Simulation summary

MgCr2Sb2(PO4)4 (space group P-1); r2SCAN+U; elastic stiffness constant C45 5.6 GPa; elastic stiffness constant C46 -5.4 GPa; elastic stiffness constant C56 -4.8 GPa
Ti4MoFe3 (space group P4/mmm); r2SCAN; electric field gradient Vzz at Mo 1.98 ×10²¹ V/m²; Mo quadrupolar asymmetry parameter ηQ 0.00; abs(CQ) for Mo 1.05 MHz; max. NQR freq. (Mo) 0.316 MHz
barium tellurite (BaTeO3) (space group Pnma); r2SCAN; m*h,b 6.7 mₑ; hole effective mass along the a axis 16 mₑ; mh* (∥ c) 22 mₑ
HfTiC2 (space group R-3m); r2SCAN; DOS at the Fermi level 0.12 per eV per atom